When the surface reaction NH$_{3}$* → NH$_{2}$* + H* over Mo(110) in the presence of 1.7 adsorbed acac groups per nm² (1.75 nm² cell, acac: acetylacetonate) is calculated with rev-vdW-DF2 (remark: this method missed its lab check on clean surfaces' barriers; the search may have missed a lower arrangement of the layer), the activation barrier from the adsorbed reactant is 0.75 eV and the reverse activation barrier from the separately adsorbed products is 1.76 eV. We ran DFT-HSE06 on a P interstitial (P$_{i}$) in Bi$_{3}$SbTe$_{6}$ (R$\bar{3}$m) (alloy with ordered site occupancies) (remark: a lower state may be missing; spin-orbit coupling matters here, and is left out; this method missed its lab check) and found that its transition level above valence band (+3/-1) is 0.39 eV and its transition level below conduction band (+3/-1) is 0.33 eV. We ran LAK with a full core hole on r2SCAN geometries on an O atom (neighbours Ga at 1.80 Å (which has 4 O), Zn at 1.91 Å (4 O), Zn at 1.92 Å (4 O)) in amorphous In-Ga-Zn oxide (In:Ga:Zn = 1:3:6) (defect-free, quenched sample 6, 1 eV broadening, energy scale calibrated to ZnO's measured peak) (remark: not checked against measurements; a learned potential made the glass) and found that its peak cross-section of the O K-edge absorption (1st of 4 peaks) is 1.11 Mb, its peak cross-section of the O K-edge absorption (2nd of 4 peaks) is 0.95 Mb, its peak cross-section of the O K-edge absorption (3rd of 4 peaks) is 0.54 Mb and its peak cross-section of the O K-edge absorption (4th of 4 peaks) is 0.52 Mb. We ran DD-PBE0 on the F dopant at the O site of amorphous Ga-Zn-O with cation ratio Ga:Zn = 5:1 (on a host O site, original nearest neighbours Ga (1.81 Å), Ga (1.92 Å) and Zn (2.02 Å)) (remark: a learned potential made the glass; not checked against measurements; one site in one model) and found that its reaction energy of filling the O vacancy (negative if favourable) (from ½F2, charge 0 when empty and +1 when filled, Fermi level at the conduction band minimum) is -3.26 eV and its reaction energy of filling the O vacancy (negative if favourable) (from ½F2, charge +2 when empty and +1 when filled, Fermi level at the conduction band minimum) is -5.74 eV. We ran r2SCAN+rVV10 on W(NtBu)2(NMe2)2 adsorbed on Si(100)-(2×1), with one F on each dimer atom (coverage 0.42 × 10¹⁴ cm⁻², molecular state) (remark: at best metastable, as a reacted form is lower in r2SCAN+rVV10) and found that its deformation energy of the surface is 2.09 eV, its deformation energy of the adsorbate is 1.05 eV, its interaction energy of the deformed adsorbate and surface is -4.14 eV and its nonlocal dispersion term of the adsorption energy is -0.82 eV. When the gas-phase dissociative electron attachment e⁻ + Ti(NH2)3(NMe2) → Ti(NH2)3 + NMe2⁻ is calculated with CCSD(T)//ωB97X-D3(BJ) (remark: not checked against measurements), the thermochemical threshold energy at 0 K is 2.96 eV. We ran DFT-PBEsol on the band of the umbrella of CH3 bonded to Si (3 modes per cell) at the reacting site after the step SiMe3(NMe2) → SiMe3* + NMe2* on bare InAs(110) (cell area 1.6 nm²) (remark: the product may have lower forms) and found that its harmonic wavenumber (intensity-weighted mean) is 1185 cm-1. When Ga on Al's site next to Ti on Al's site in wurtzite AlN (P63mc) (charge 0, spin 1/2, about C1 symmetry, nucleus: Al with 4 N at 1.86 to 1.90 Å, 3.17 Å from the atom with the most spin) is calculated with r2SCAN on HSE06 geometries (remark: the isotropic part lacks core polarization), the isotropic ²⁷Al hyperfine coupling a is 17.2 MHz and the axial ²⁷Al hyperfine coupling b (A∥ = a + 2b) is 1.22 MHz. When an O vacancy with added 2 F near the interface of Si4O5N2 on Si(001) (4.7 Å into the amorphous Si4O5N2 from interface 1) is calculated with DFT-r2SCAN (remark: one site in one model; its depth differs with its charge; not checked against measurements), the passivation reaction energy (negative if exothermic) exchanging atoms with F2 molecules (Fermi level at mid-gap of Si) is -11.16 eV and the passivation reaction energy (negative if exothermic) from 2 HF, releasing H2 (Fermi level at mid-gap of Si) is -5.53 eV. When an O atom (bonded to 3 Ga; 2.46 Å from the defect) at an O vacancy with two H 3.9 and 4.1 Å away (charge 0; as two H on metals; the missing O was bonded to 3 Ga; the metals nearest to the vacant site are Ga at 2.1 Å, Ga at 2.1 Å, Ga at 2.8 Å, Ga at 2.9 Å and Ga at 2.9 Å) in indium gallium oxide (amorphous, 1 In per 5 Ga) is calculated with DFT-r2SCAN (remark: such values missed their lab check; a learned potential made the glass; includes a lasting rearrangement of the glass), the quadrupole coupling C_Q of ¹⁷O is 5.55 MHz and the field-gradient asymmetry η is 0.42. We ran r2SCAN ΔSCF on r2SCAN+rVV10 geometries on a C atom (in C6H5CoO; bonded to H, 2 C and Co; one of 5 alike) of the adsorbed product of the step CoCp(CO)2 → Co(C5H5)(CO)* + CO* on bare Pd(111) (coverage 0.95 per nm²) (remark: not checked against measurements; may be in another magnetic state; the product may have lower forms) and found that its core-level C 1s binding-energy shift (relative to C bonded to H, 2 C and Co in gaseous CoCp(CO)2, after adding the adsorbate-free surface's work function) is -1.57 eV, its initial-state part of the C 1s shift (relative to C bonded to H, 2 C and Co in gaseous CoCp(CO)2, after adding the adsorbate-free surface's work function) is 0.95 eV and its final-state (screening) part of the C 1s shift (relative to C bonded to H, 2 C and Co in gaseous CoCp(CO)2, after adding the adsorbate-free surface's work function) is -2.52 eV. We ran DD-PBE0 on HSE06 geometries on Ga on Al's site next to interstitial Cu in α-Al2O3 (R-3c) (charge +2, spin 1/2, about C1 symmetry, nucleus: Al with 6 O at 1.81 to 2.00 Å and 1 Cu at 2.24 Å, 2.24 Å from the atom with the most spin) (remark: the isotropic part lacks core polarization) and found that its isotropic ²⁷Al hyperfine coupling a is -6.04 MHz and its axial ²⁷Al hyperfine coupling b (A∥ = a + 2b) is 0.97 MHz. We ran LDA on r2SCAN+rVV10 geometries on an unsupported 5-cation-layer Hf$_{0.5}$Zr$_{0.5}$O$_{2}$ (100) slab cleaved from the antipolar Pbca phase (indices based on a 10.0 × 5.2 × 5.1 Å unit cell, layered Hf/Zr ordering, bare surfaces) (remark: not checked against measurements; it may have no barrier to the lower form; only metastable) and found that its surface energy (mean of both faces) is 2.18 J/m², its energy relative to the bulk monoclinic (P21/c) phase is 749.7 meV per cation and its magnitude of the difference between its faces' vacuum levels is 0.30 eV. We ran optB88-vdW on rev-vdW-DF2 geometries on an ordered monolayer of the phosphonic acid C6H2F5O3P (R-PO(OH)2 → RPO3H* + ½ H2, R = pentafluorophenyl) on pristine (111) facet of Al (Γ = 2.9 molecules nm⁻², 1/cell) (remark: not checked against measurements; a thicker slab binds a little more weakly) and found that its reaction energy per molecule (from the uncoated surface and the gas, negative if favourable) is -3.04 eV. We ran rev-vdW-DF2 on parallel AbC BcA-stacked bilayer CaCl$_{2}$ (CdI$_{2}$-type) (stacking order: bottom → top, anions: uppercase) (remark: not checked against measurements) and found that its energy relative to AbC AbC stacking is -11.26 meV per unit cell, its interlayer spacing between the facing atomic planes is 2.908 Å, its interlayer shear mode of rigid layers is 23.6 cm-1 and its interlayer breathing mode of rigid layers is 38.6 cm-1. We ran RPBE on Mo on the Si site at the (011) twin boundary in MnP-type NiSi (solute concentration per unit boundary area: 1.51 nm⁻²) (remark: not checked against measurements; the solute's site lies off the boundary plane) and found that its segregation energy from the same sort of site in bulk NiSi (negative if bound) (most stable site) is -0.07 eV. We ran HSE06 + one-dimensional multiphonon theory on P on Si's site next to interstitial H in α-quartz SiO2 (P3221) (net spin 0 μB at charge 0 and 1 μB at charge -1) (remark: one charge is never the lowest (negative U); one vibration describes it poorly; such values missed their lab check badly, and real capture can be far faster) and found that its direct multiphonon capture cross-section at 300 K (electron capture at charge 0) is 5.8e-24 cm², its direct multiphonon capture cross-section at 450 K (electron capture at charge 0) is 3.2e-21 cm² and its direct multiphonon capture coefficient at 300 K (electron capture at charge 0) is 9.7e-17 cm³/s. When the fourth transition state in the aqueous cleavage of the Si-N bond of SiF3-NHSiH3 (a cluster model of silicon nitride) by HF (6 further explicit waters, etchant at 1 mol/L, associative path; at this point: Si-N breaks and H transfer) is calculated with B3LYP-D4/C-PCM, the Si-N distance (bond to the leaving group) is 3.098 Å and the magnitude of the imaginary frequency is 67 cm-1. We ran RPBE on P at the coincidence interface of Ru(0001) with N-terminated wurtzite AlN(000-1) (one solute atom per 0.76 nm², matched at 4:3 surface cells, rotated by 30°, AlN strained by 0.5% and 0.5%) (remark: the same calculation in r2SCAN missed its lab check; an idealized interface, with no sites tried inside the AlN; includes a transfer of charge that parted faces wouldn't have) and found that its Rice-Wang change in the work of separation per solute atom (negative if embrittling) (solute on the AlN fracture surface) is -1.68 eV. When a bilayer of GaSe-type Ga2SSe (S-Ga-Ga-Se from the bottom) on GaSe in AbbA CaaC stacking (sites lettered from the bottom, anions in capitals, strained to a common lattice) is calculated with rev-vdW-DF2 (remark: not checked against measurements), the electrostatic potential step (vacuum above minus below) is 251.1 mV, the interlayer shear mode of rigid layers is 13.6 cm-1 and the interlayer breathing mode of rigid layers is 25.7 cm-1. When Fe on Ge's site at the 30° Shockley partial in Ge (Fd-3m) (Burgers vector 1/6⟨112⟩, line along ⟨110⟩, glide plane (111), core structure: glide set, with its core atoms paired along the line, one defect per 16.1 Å of line) is calculated with DFT-r2SCAN (remark: this method missed its lab check in Si), the binding energy to the dislocation (positive if they attract, Fermi level 0.09 eV above the valence band) is 0.62 eV and the binding energy to the dislocation (positive if they attract, Fermi level 0.23 eV above the valence band) is 0.62 eV. When a S–C defect pair (S$_{O}$–C$_{O}$) in monoclinic HfO$_{2}$ (most stable configuration of each charge state) is calculated with DFT-HSE06 (remark: not checked against measurements), the change in formation energy at a hydrostatic volume change of -1.5% (charge -2, Fermi level at the valence band top) is 247 meV, the change in formation energy at a hydrostatic volume change of +1.5% (charge -2, Fermi level at the valence band top) is -224 meV, the change in formation energy at -2% biaxial strain in the (001) plane (charge -2, Fermi level at the valence band top) is 950 meV, the change in formation energy at +2% biaxial strain in the (001) plane (charge -2, Fermi level at the valence band top) is -789 meV, the change in formation energy at -1% strain under uniaxial stress along [100] (charge -2, Fermi level at the valence band top) is 137 meV and the change in formation energy at +1% strain under uniaxial stress along [100] (charge -2, Fermi level at the valence band top) is -137 meV. We ran DFT-r2SCAN on a Ga atom (bonded to 4 O; 3.20 Å from the defect) at interstitial H (charge -1; as H on metal; nearest metals In at 1.8 Å, In at 2.3 Å, In at 2.7 Å, In at 3.0 Å and Ga at 3.2 Å) in amorphous In-Ga-Zn-O (In:Ga:Zn = 3:1:1) (remark: such values missed their lab check; a learned potential made the glass; usually not the lowest form at this charge) and found that its quadrupole coupling C_Q of ⁷¹Ga is -15.6 MHz and its field-gradient asymmetry η is 0.89. When the Al(CH$_{3}$)$_{2}$Cl* + CuCl* → Al(CH$_{3}$)$_{2}$Cl$_{2}$* + Cu* reaction on the θ phase of CuAl$_{2}$, (101) surface, Al/Cu-terminated is calculated with optB88-vdW//rev-vdW-DF2 (remark: the same calculation in rev-vdW-DF2 missed its lab check; the surface itself rearranges; the path's real top is probably higher; only an estimate, as no saddle converged), the activation barrier from the separately adsorbed reactants is 0.40 eV. We ran DFT-r2SCAN on an In atom (neighbours O at 2.06, 2.13, 2.25 and 2.54 Å; H at 1.71 Å; nearest metal Zn at 3.05 Å; 1.71 Å from the defect) at an O vacancy with one H 2.8 Å away (charge -1; as H on metal; the missing O was bonded to 4 In; the metals nearest to the vacant site are In at 1.7 Å, In at 2.0 Å, In at 2.2 Å, In at 2.4 Å and Ga at 3.4 Å) in amorphous In-Ga-Zn oxide (In:Ga:Zn = 3:2:1) (remark: not checked against measurements; a learned potential made the glass; it may ionize in a larger cell; metals trap two of the electrons, and in HSE06 such forms are almost never as stable as charge +1; without the cell's charged background, about 0.2 eV higher per unit of positive charge; with the core hole its sign may differ) and found that its initial-state In 1s binding-energy shift (relative to its element's mean in the defect-free film) is 0.03 eV and its initial-state In 1s binding-energy shift (relative to the same atom without the defect) is -0.07 eV. We ran RPBE on rescaled r2SCAN geometries on cleavage through a sheet of Y on Cu sites in the (100) plane of Cu (Fm-3m) (3.92 Y per nm² or 1 per 4 primitive cells of the plane, neutral cell, cut between atomic planes 1.79 Å apart) (remark: not checked against measurements) and found that its relaxed work of separation (both faces together) is 1.676 J/m². When a surface Ti atom (bonded to 5 O, and to I of the adsorbate; 1.5 Å below the adsorbate-free surface's top heavy atom) beside reacted SiH2I2 (split into H2ISi (on O) and I (on Ti)) on surface-hydroxylated anatase TiO$_{2}$(001) (4.7 OH_t/nm²) (adsorbate coverage of 0.78 per nm²) is calculated with PBEsol ΔSCF on r2SCAN+rVV10 geometries (remark: its lab check passed, but had no case like this; the real surface's full reconstruction is left out; its calibration, in a metal, may not carry over; other products may be lower; less sure for a transition metal in a compound), the core-level Ti 2p3/2 binding energy (from the vacuum level of the adsorbate-free surface, calibrated to one measured line) is 462.63 eV. We ran HSE06 ΔSCF on an added Cl atom (bonded to 1 Si at 2.06 Å; 1.4 Å into the amorphous SiO2 from the Si0.75Ge0.25/SiO2 interface at the channel's lower face) at a Si dangling bond (backed by two Ge and one O) with added Cl (charge 0; 0.5 Å into the amorphous SiO2 from the Si0.75Ge0.25/SiO2 interface at the channel's lower face) in a stack of HfO$_{2}$/SiO$_{2}$ on strained Si$_{0.75}$Ge$_{0.25}$(001) with the in-plane lattice constant of Si (remark: atoms' shifts narrowly missed their lab check; one small model of the interface; the alloy is an ordered stand-in) and found that its core-level Cl 2p3/2 binding energy (from the valence band maximum of Si0.75Ge0.25, calibrated to one measured line) is 199.02 eV. We ran DFT-r2SCAN on vacancy-mediated Bi diffusion in TiAl$_{3}$ (I4/mmm) (substitutional on the Al site, paired with V_Al) (remark: this method missed its lab check; an upper bound) and found that its activation energy of diffusion at a fixed vacancy concentration is 0.61 eV. When an Al–Al defect pair (Al$_{Ge}$–Al$_{Ge}$) in hexagonal GeO$_{2}$ (charge -1, spin 1/2, about C1 symmetry, nucleus: Ge with 4 O at 1.70 to 1.75 Å, 4.35 Å from the atom with the most spin) is calculated with PBEsol on HSE06 geometries (remark: the isotropic part lacks core polarization), the isotropic ⁷³Ge hyperfine coupling a is 1.40 MHz and the axial ⁷³Ge hyperfine coupling b (A∥ = a + 2b) is -0.07 MHz. We ran HSE06 on r2SCAN+rVV10 geometries on zinc blende BeO with Mg on 8.33% of the cation sites (stress-free, one quasi-random Be44Mg4O48 cell) (remark: not checked against measurements) and found that its energy relative to the wurtzite phase is 23.9 meV per formula unit. We ran r2SCAN-D4/SMD//B3LYP-D4 on SiF$_{3}$–OSiH$_{3}$ + H2O (aqueous Si–O cleavage, SiO$_{2}$ cluster model) (associative pathway in pure water, 6 extra explicit H2O) (remark: this method missed its lab check) and found that its Gibbs energy of the reactant complex relative to the separated reactants (25 °C) is 20.7 kJ/mol, its Gibbs energy of the first intermediate relative to the separated reactants (adduct, 25 °C) is -6.8 kJ/mol, its Gibbs energy of the second transition state relative to the separated reactants (H transfer, 25 °C) is -7.3 kJ/mol, its Gibbs energy of the second intermediate relative to the separated reactants (adduct, 25 °C) is -11.0 kJ/mol and its Gibbs energy of the product complex relative to the separated reactants (25 °C) is -2.1 kJ/mol.